With HSE, we obtain for Al_{i} migration in gallium monophosphide (GaP) (path: the lowest for long-range travel, charge +1) (remark: a rival form or path lies close; not checked against measurements) a ΔVm (> 0 if the migration barrier rises under compression) of 2.1 Å3, a dE_m/dε for in-plane biaxial strain, (001) plane (ε > 0 in tension) of -13 meV/%, a smallest signed change in migration barrier per unit tensile strain over all orientations, uniaxial stress along [110] of -44 meV/% and a max. dE_m/dε over orientations (uniaxial stress ∥ [110], tensile ε > 0) of 31 meV/%.

Calculations on B migration by the interstitial mechanism in HfSiO4 in I41/amd (path: the lowest for long-range travel along one line, charge -1) with r²SCAN (remark: a rival form or path lies close; not checked against measurements) yield a ΔVm (> 0 if the migration barrier rises under compression) of -7.8 Å3, a dE_m/dε for in-plane biaxial strain, (001) plane (ε > 0 in tension) of 203 meV/%, a smallest signed change in migration barrier per unit tensile strain over all orientations, uniaxial stress along [100] of -16 meV/% and a max. dE_m/dε over orientations (uniaxial stress ∥ [100], tensile ε > 0) of 209 meV/%.

With r²SCAN, we obtain for diffusion of Ru-site Zr via Ru vacancies in elemental ruthenium (Ru) (path: the lowest for long-range travel) (remark: a rival form or path lies close; the same calculation in PBEsol missed its lab check) a ΔVm (> 0 if the migration barrier rises under compression) of 3.0 Å3, a dE_m/dε for in-plane biaxial strain, (001) plane (ε > 0 in tension) of -75 meV/%, a smallest signed change in migration barrier per unit tensile strain over all orientations, uniaxial stress along [100] of -72 meV/% and a max. dE_m/dε over orientations (uniaxial stress ∥ [100], tensile ε > 0) of 28 meV/%.

Calculations on F_{i} migration in gallium monoarsenide (GaAs) (path: the lowest for long-range travel, charge -1) with HSE (remark: the same calculation in r2SCAN missed its lab check) yield a ΔVm (> 0 if the migration barrier rises under compression) of 1.0 Å3, a dE_m/dε for in-plane biaxial strain, (001) plane (ε > 0 in tension) of -5 meV/%, a smallest signed change in migration barrier per unit tensile strain over all orientations, uniaxial stress along [110] of -29 meV/% and a max. dE_m/dε over orientations (uniaxial stress ∥ [110], tensile ε > 0) of 23 meV/%.

Calculations on diffusion of Hf-site Zr via Hf vacancies in m-hafnium(IV) oxide (path: the lowest for long-range travel along one line, charge -4) with r²SCAN (remark: a rival form or path lies close; not checked against measurements) yield a ΔVm (> 0 if the migration barrier rises under compression) of -3.6 Å3, a dE_m/dε for in-plane biaxial strain, (001) plane (ε > 0 in tension) of 3 meV/% and a strain derivative of the migration barrier for uniaxial stress along [100] (tensile strain positive) of -5 meV/%.

With GGA-PBEsol, we obtain for Ga migration by the vacancy mechanism in θ-Al2O3 in C2/m (path: the lowest for long-range travel along one line, on Al's site, paired with a vacancy of Al, charge -3) (remark: a rival form or path lies close; not checked against measurements) a ΔVm (> 0 if the migration barrier rises under compression) of -1.6 Å3, a dE_m/dε for in-plane biaxial strain, (001) plane (ε > 0 in tension) of -28 meV/% and a strain derivative of the migration barrier for uniaxial stress along [100] (tensile strain positive) of 48 meV/%.

Calculations on H migration by the interstitial mechanism in wurtzite GaN in P63mc (path: the lowest for long-range travel within one plane, charge +1) with r²SCAN (remark: a rival form or path lies close; not checked against measurements) yield a ΔVm (> 0 if the migration barrier rises under compression) of -4.3 Å3, a dE_m/dε for in-plane biaxial strain, (001) plane (ε > 0 in tension) of 87 meV/%, a smallest signed change in migration barrier per unit tensile strain over all orientations, uniaxial stress along [100] of -6 meV/% and a max. dE_m/dε over orientations (uniaxial stress ∥ [100], tensile ε > 0) of 100 meV/%.

With r²SCAN, we obtain for Mn_{i} migration in monoclinic zirconium(IV) oxide (path: the lowest for long-range travel along one line, charge +3) (remark: a rival form or path lies close; not checked against measurements) a ΔVm (> 0 if the migration barrier rises under compression) of 7.4 Å3.